Simulation summary

Crystal	Theory	Remark	Dissociation energy (T = 0 K) [eV]
the gas-phase dissociation Zn(MeCp)2⁻ (rearranged) → Zn(MeCp) + MeCp⁻	ωB97M-V//ωB97X-D3(BJ)	not checked against measurements	1.26
gas-phase dissociation AsMe2(NCO)⁻ (in loosely held pieces) → AsMe2 + NCO⁻	ωB97M-V//ωB97X-D3(BJ)	not checked against measurements	0.39
gas-phase dissociation ZnMe(tBu)⁺ → Zn(tBu)⁺ + CH3	ωB97M-V//ωB97X-D3(BJ)	not checked against measurements	1.84
dissociation of TaF4(NCO)⁻ into TaF3(NCO) and F⁻ in the gas phase	ωB97M-V//ωB97X-D3(BJ)	not checked against measurements	4.07